DFT results

compound; space group; method; average high-frequency dielectric constant; long-wavelength refractive index n_∞ averaged over polarisation directions
ReNa2RbO4; I-4; GGA-PBEsol; 3.271; 1.809